| Crystal | Space group | Functional | Formation energy [eV per atom] |
|---|---|---|---|
| CdRh2O4 | Fd-3m | DFT-PBEsol | -0.91 |